r²SCAN+rVV10 on rev-vdW-DF2 geometries run on Cu(100) (clean surface), ordered monolayer of the phosphonic acid C8H19O3P (R-PO(OH)2 → RPO3* + H2, R = octyl), 3.94 molecules per nm², 1 per cell (remark: this kind of calculation missed its lab check; such changes were mostly too negative) finished: work function change upon coating = -0.03 eV
r²SCAN+rVV10 on rev-vdW-DF2 geometries run on bare Mo(110), ordered monolayer of the phosphonic acid C12H27O3P (R-PO(OH)2 → RPO3* + H2, R = dodecyl), 3.58 molecules per nm², 1 per cell (remark: this kind of calculation missed its lab check; such changes were mostly too negative) finished: work function change upon coating = -1.93 eV
r²SCAN+rVV10 on rev-vdW-DF2 geometries run on pristine (0001) face of the α polymorph of Al2O3, ordered monolayer of the amine C6H7N (R-NH2 → RNH2*, R = phenyl), 2.56 molecules per nm², 1 per cell (remark: this kind of calculation missed its lab check; such changes were mostly too negative) finished: work function shift ΔΦ on coating (vacuum-level step, excluding band bending) = -1.21 eV
BEEF-vdW on rev-vdW-DF2 geometries run on bare monoclinic HfO2(001), ordered monolayer of the amine C8H19N (R-NH2 → RNH2*, R = octyl), 2.53 molecules per nm², 2 per cell (remark: this kind of calculation missed its lab check; such changes were mostly too negative; includes a rearrangement of the surface) finished: work function shift ΔΦ on coating (vacuum-level step, excluding band bending) = -1.78 eV